Al2Ag5Ni (P4/mmm) / DFT-r2SCAN / mean atomic volume: 15.6 A^3/atom
ZrTiNb2O6N2 (P-1) / DD-RSH-CAM with spin-orbit coupling / calculated energy gap: 3.60 eV
PtOsP4 (P21/c) / DFT-r2SCAN / calculated energy gap: 0.00 eV
GaSc5Ge2 (Cmcm) / DFT-r2SCAN / magnetic moment per atom: 0.00 Bohr magnetons per atom
Cr2Ga3Y3O12 (Ia-3d) / DFT-HSE06 / calculated smallest direct band-gap energy Eg,dir: 4.86 eV
Au3Ag2Rb (Cmmm) / DFT-r2SCAN / resistivity ρ at 300 K: 11.8 μΩ-cm
AlMnSi (I4mm) / DFT-r2SCAN / lattice thermal conductivity along the most conductive direction at 300 K (BTE, r2SCAN): 37.36 W/m·K / r2SCAN isotope effect P = (κ_pure − κ_nat)/κ_nat on the lattice thermal conductivity at 300 K: 1.2 %
AlMgNOF6 (Ima2) / r2SCAN+rVV10 / shear modulus: 39 GPa / Young's modulus of elasticity: 95 GPa
Al2CoCu3O6 (C2/m), temperature: 300 / Boltzmann equation in r2SCAN / average lattice thermal conductivity at 300 K from the Boltzmann transport equation with r2SCAN: 63.84 W/m·K / lowest directional κL at 300 K (r2SCAN): 48.5 W/m·K / highest-to-lowest directional ratio of lattice thermal conductivity κl at 300 K obtained by solving the BTE with r2SCAN force constants: 1.91 / mean relative phonon linewidth at 300 K (BTE, r2SCAN): 1.51 % / wave-like tunneling fraction of the lattice thermal conductivity at 300 K from the Boltzmann transport equation with r2SCAN: 0.48 %
IrLaCa2Sr (P4/mmm) / DFT-r2SCAN / average interband ε2 from 800 to 2500 nm: 24.1 / ⟨σ_abs⟩/V over the 700–1350 nm band for a small sphere in H₂O: 7.4 μm² per μm³ / ⟨σ_abs⟩/V over the 400–700 nm band for a small sphere in H₂O: 28.8 μm² per μm³
WY6O12 (R-3) / DFT-r2SCAN / magnetic moment per atom: 0.00 Bohr magnetons per atom
GaHg2CuS4 (I-42m) / DFT-HSE06 / calculated smallest direct band-gap energy Eg,dir: 1.11 eV / bandgap calculated with spin–orbit coupling (SOC): 1.09 eV / theoretical density: 6.18 g/cm³ / formation energy with respect to competing phases: 19 meV/atom